Computed values

compound & system & theory & remark & E$_{C}$ − ε(+2/0) with each charge state at its lowest-energy site [eV] \\
\hline
oxygen vacancy in low-density amorphous InGaZnO$_{4}$ (4.75 g/cm³) & independent structural model 8 with 168 atoms & HSE & a learned potential made the glass; not checked against measurements; the RPA puts such levels lower in energy & 0.24 \\